Calculated properties

With GGA-PBEsol, we obtain for Cl substituting for Si at the (113) twin boundary in C54 TiSi2 (1.4 solute atoms per nm², with a the shortest axis and c the longest) (remark: not checked against measurements) a segregation energy at the most favorable site relative to the corresponding bulk TiSi2 site, negative if segregating of -0.75 eV.